DFT results

According to r²SCAN+rVV10, monoclinic Th4GeAsS2 (P2/m, no. 10) has a formation energy from the elements of -1.68 eV/atom.
At the r²SCAN+U level, triclinic MgMn2(PO4)2F2 (P-1, no. 2) shows an electron band mass of 5.90 m₀.
At the r²SCAN+rVV10 level, triclinic C6H4CuN5 (P-1, no. 2) shows a principal component of the electric field gradient at the copper site of 3.92 ×10²¹ V/m², a (Vxx − Vyy)/Vzz at the Cu site of 0.67, a Cu NQCC (absolute value) of 20.8 MHz and a highest pure quadrupole resonance frequency of copper of 11.2 MHz.
At the HSE06 level, monoclinic sodium manganese orthosilicate (Na2MnSiO4) (Pc, no. 7) shows a maximum absolute local magnetic moment on Mn (atomic-sphere integration) of 4.05 μB.